{"compound": "PbHgS2", "space_group": "R3m", "method": "PBE+D3(BJ)", "mean atomic volume [Å³ per atom]": 23}